Calculated properties

- AuNa2As (100) (No. 63): r²SCAN+rVV10 γ_surf 0.51 J m-2
- Ni21Hf2B6 (No. 225): DFT (r2SCAN) theoretical Eg 0.00 eV